{"formula": "GdO2", "sg": "C2/m, No. 12", "xc": "DFT-r2SCAN", "rms displacement u_rms of Gd along [100] at T = 298 K [Å]": 0.067, "root-mean-square displacement of gadolinium atoms along b at 298 K [Å]": 0.064, "root mean square atomic displacement (Gd, ∥ c, 298 K) [Å]": 0.064, "rms displacement u_rms of O along [100] at T = 298 K [Å]": 0.080, "root-mean-square displacement of oxygen atoms along b at 298 K [Å]": 0.080, "root mean square atomic displacement (O, ∥ c, 298 K) [Å]": 0.080}